InAlSbAs (space group P3m1), Ge substituting for In (next to 3 As and 1 Sb), 1 in 9; DFT-PBEsol; calculated energy gap between occupied and unoccupied states 0.000 eV